First-principles data

| Crystal | Case | Method | Remark | Result |
|---|---|---|---|---|
| Σ5 (310)[001] symmetric tilt grain boundary in CsCl-type NiAl containing interstitial H | 1 solute atom per 0.78 nm² | DFT-r2SCAN | not checked against measurements | E_seg,min (bulk interstitial reference in NiAl, negative = bound) -0.80 eV |
| interstitial N at the coincidence interface of NiAl(110) with two sheets of graphene | most stable interstitial site, one solute atom per 1.04 nm², matched at 9:20 surface cells, rotated by 30°, graphene strained by 0.8% and -1.2% | r2SCAN+rVV10 | not checked against measurements; an idealized interface, with no sites tried inside the graphene | E_segr vs interstitial solute in bulk NiAl (<0 = bound) -1.82 eV |